monoclinic (P21/c) Hf0.5Zr0.5O2 where Gd occupies 3.12% of the cation sites and F occupies 1.56% of the anion sites, stress-free, one quasi-random Zr16Hf15GdO63F cell
functional: r²SCAN
remark: not checked against measurements
total energy relative to the ferroelectric orthorhombic phase (Pca21): -51.4 meV per formula unit